Calculations on NbSeSBr2 (C2/m) with PBE+D3(BJ) yield a hole mass (harmonic mean over directions) of 1.783 m_e.

With r2SCAN, we obtain for a Ni_Fe center in MnFe₂Co (P2/m) (dopant: Ni, 12.5%) a density of states within about 0.4 eV of the Fermi level of 0.575 states/eV per atom, a spin polarisation near the Fermi level of -38.37 %, a net spin moment of the cell of 40.28 μB and a largest spin moment on one atom of 3.291 μB.

With PBE+D3(BJ), we obtain for an atomically thin sheet of ZrTiSe₄ (P2/m) (1-layer) an energy of formation of -1.10 eV/atom.

With PBEsol, we obtain for BeZnTa₆Ga₂ (Amm2) a calculated band gap of 0.00 eV.

Calculations on AgSnTeSe(112̄0) surface (R3m) (slab thickness = 8.4 Å) with PBE yield a mean distance to the nearest neighbour of 2.688 Å, a distance between the film's outermost nuclei of 7.005 Å and a shortest distance between two atoms of 2.585 Å.

Calculations on Ni₂GeSi(010) surface (P2₁/m) (slab thickness = 6.8 Å) with PBE yield a surface energy of 1.59 J/m2.

Calculations on a Si_Al center in Mo₆PtAl (Pm3̄) (1 of 4 replaced) with PBE yield a lattice constant a of 4.977 Å, a mean distance from the doped site to its 12 nearest neighbours of 2.753 Å and a change in volume per atom of -0.434 %.

Calculations on LaSO(110) surface (Cmce) (slab thickness = 8.2 Å) with SevenNet-0 (machine-learned potential) yield a surface energy of 0.73 J/m2.

With rev-vdW-DF2, we obtain for an atomically thin sheet of PbSe (Cmcm) (4 layers thick) a calculated smallest direct gap of 0.897 eV. As measured, bulk PbSe (rocksalt, Fm-3m) has a smallest direct gap of 0.29 eV (300 K).

With PBEsol, we obtain for a Vac_Zn⁰ center (12-fold site) in SrZn₁₃ (Fm3̄c) (periodic cell with 28 atoms) a density of states within about 0.4 eV of the Fermi level of 0.195 states/eV per atom.

Calculations on c-BAs(110) surface (slab thickness = 20.4 Å) with PBE yield an ionization energy of 5.06 eV.

Calculations on Nb₄AlC₃ MAX phase with PBEsol yield a density of states within about 0.4 eV of the Fermi level of 0.292 states/eV per atom.

With PBE+D3(BJ), we obtain for P substituting for S in Hf2SSe3 (P3m1) (1 in 4) (remark: doubtful) a substitution energy of 2.38 eV.

With vdW-DF2, we obtain for a Ti_Hf center in HfTe₂ (P3̄m1) (1 of 9 replaced) a density of states within about 0.4 eV of the Fermi level of 0.305 states/eV per atom.

With PBE, we obtain for a thin (110)-oriented layer of TaB (approximately 11 Å thick, with Hf on the outermost Ta sites) a density of states within about 0.2 eV of the Fermi level of 0.447 states/eV per atom.

With PBE+D3(BJ), we obtain for a neutral Mg vacancy in dolomite CaMgC2O6 (R-3) (40-atom cell) a net spin moment of the cell of 2 μB and a largest spin moment on one atom of 0.159 μB.